Computed values

With MS1, we obtain for monoclinic SbSeS in No. 8 (remark: doubtful: it includes the strain energy of another functional's geometry) an energy of mixing from SbSe2 and SbS2 in the C2/m structure of 8.291 meV/atom.